Calculated properties

1. ZnSnTe2 (R-3m), 2/2 superlattice: r2SCAN V/N 27.6 Å3/atom
2. HfTiW4N2 (P21/m), 2 + 2 superlattice: MACE-MPA-0 (machine-learned potential) V/N 13.4 Å3/atom
3. Sc2InAlN4 (Pm): PBEsol V/N 13.4 Å3/atom
4. CuCrTe2 (R-3m): r2SCAN V/N 27.5 Å3/atom
5. Sr6SnSiO2 (P4/mmm), 1/1 superlattice: HSE06 V/N 26.4 Å3/atom
6. niobium diphosphide (C2/m): r2SCAN V/N 16.0 Å3/atom
7. CaPb2Te3 (Immm): PBEsol V/N 32.9 Å3/atom
8. CrCo2Ru (I-4m2): MACE-MPA-0 (machine-learned potential) V/N 11.7 Å3/atom